| crystal | symmetry | system | lab value | method | remark | result |
|---|---|---|---|---|---|---|
| In2Al5AsSb4P2 | Cm | +1% uniaxial strain along [100] | - | r2SCAN | - | harmonic mean of the directional hole effective masses 0.284 m0 |
| orthorhombic ordered Sn0.5Ge0.5S1.5Se0.5 | Ima2, no. 46 | - | - | r2SCAN | doubtful | harmonic mean of the directional hole effective masses 0.684 m0 |
| 4H-SiC | - | - | hole mass 1 m_e (4H, density-of-states) | SCAN | - | harmonic mean of the directional hole effective masses 0.585 m0 |
| LuNbO4 | Cmmm | - | - | mBJ | doubtful | harmonic mean of the directional hole effective masses 1.957 m0 |
| tetragonal ordered Ba0.5Sr0.5TiO3 | P4/mmm, no. 123 | sheared by +3% between the [110] and [001] axes | - | vdW-DF-cx | doubtful | harmonic mean of the directional hole effective masses 1.157 m0 |
| SiSn | R3m | - | - | rSCAN | - | harmonic mean of the directional hole effective masses 0.132 m0 |
| monoclinic ScAlO3 | Cm, no. 8 | - | - | RPBE | doubtful | harmonic mean of the directional hole effective masses 1.653 m0 |
| rhombohedral Li2SbPO6 | R-3, no. 148 | - | - | LDA | - | harmonic mean of the directional hole effective masses 2.106 m0 |
| trigonal BePb2S2Se | P3m1, no. 156 | - | - | GLLB-SC | - | harmonic mean of the directional hole effective masses 0.678 m0 |
| GaAl2BN4 | P3m1 | - | - | SCAN | - | harmonic mean of the directional hole effective masses 0.754 m0 |
| monoclinic CsSrCl3 | Cm, no. 8 | +1.5% [100] uniaxial strain, lateral dimensions fixed | - | PBEsol | doubtful | harmonic mean of the directional hole effective masses 2.556 m0 |
| andalusite (Al2SiO5) | - | - | - | r2SCAN+rVV10 | - | harmonic mean of the directional hole effective masses 3.140 m0 |
| rhombohedral Sc2O3 | R-3c, no. 167 | - | - | MS2 | - | harmonic mean of the directional hole effective masses 1.389 m0 |
| orthorhombic Ti2N2O | Cmc2_1, no. 36 | - | - | r2SCAN | doubtful | harmonic mean of the directional hole effective masses 1.885 m0 |
| tetragonal NaCuHfN2 | P-4m2, no. 115 | - | - | LDA | - | harmonic mean of the directional hole effective masses 1.403 m0 |
| orthorhombic MgSiN2 | - | +1% equibiaxial strain in (010) | - | PBE+D3 | - | harmonic mean of the directional hole effective masses 1.415 m0 |
| trigonal YScBN3 | P3m1, no. 156 | - | - | r2SCAN | - | harmonic mean of the directional hole effective masses 0.414 m0 |
| YInGaN3 | C2/m | at 6 GPa | - | LAK | - | harmonic mean of the directional hole effective masses 0.675 m0 |
| trigonal ordered In0.25Ga0.75Se0.75S0.25 | P3m1, no. 156 | at a pressure of 4.5 GPa | - | r2SCAN+D3(BJ) | - | harmonic mean of the directional hole effective masses 0.263 m0 |
| wurtzite CuCl | P63mc | -1.6% uniaxial strain along [1-100] | unstrained CuCl (F-43m): hole mass 2.01 m_e (from emission band temperature shift, exciton-electron collision emission) | LDA | - | harmonic mean of the directional hole effective masses 0.716 m0 |
| Hf2SiN4 | Cc | - | - | PBE | - | harmonic mean of the directional hole effective masses 2.236 m0 |
| HfTiZr2O8 | I-42m | +3% biaxial strain in the (100) plane | - | PBEsol | - | harmonic mean of the directional hole effective masses 1.775 m0; strain energy per atom 19.58 meV atom⁻¹; average of the two in-plane principal stresses (tension taken as positive) 9.022 GPa |
| MgZnSe2 | Cm | +2.4% uniaxial strain along [001] | - | PBE | - | harmonic mean of the directional hole effective masses 0.373 m0; strain energy per atom 2.232 meV atom⁻¹; axial stress under uniaxial loading (tensile positive) 1.313 GPa |
| β-LiAlH4 | - | +2% [001] uniaxial strain, lateral dimensions fixed | - | PBE | - | harmonic mean of the directional hole effective masses 4.832 m0 |
| monoclinic HfCl4 | P2/c, no. 13 | uniaxial strain ∥ [001]: +1% | - | PBE+D3(BJ) | doubtful | harmonic mean of the directional hole effective masses 1.710 m0 |
| Ga5P3As2 | R3m | -4.5% uniaxial strain along [1-100], other dimensions held | - | PBE | - | harmonic mean of the directional hole effective masses 0.175 m0; strain energy per atom 21.27 meV atom⁻¹; axial stress under uniaxial loading (tensile positive) -6.913 GPa |
| rhombohedral ordered Ge0.25Si0.75 | R3m, no. 160 | uniaxial strain ∥ [0001]: +2.4% | - | PBEsol | doubtful: the gap is so narrow that the bands may be inverted | harmonic mean of the directional hole effective masses 0.197 m0 |
| B3N2P | Cm | - | - | PBE | doubtful | harmonic mean of the directional hole effective masses 0.618 m0 |
| rhombohedral Sn3MgO4 | R3m, no. 160 | - | - | LDA | - | harmonic mean of the directional hole effective masses 0.487 m0 |
| CsAsCl4 | Cmmm | - | - | PBEsol | doubtful | harmonic mean of the directional hole effective masses 1.307 m0 |
| orthorhombic ordered WSe1.5Te0.5 | Pmn2_1, no. 31 | - | - | PBE+D3(BJ) | doubtful | harmonic mean of the directional hole effective masses 0.938 m0 |
| SnBiSbTe4 | - | 2D sheet, isotropic in-plane strain of -3% | - | PBE | - | harmonic mean of the directional hole effective masses 0.168 m0; strain energy per atom 13.42 meV atom⁻¹; average in-plane stress (tensile positive) -3.150 N/m |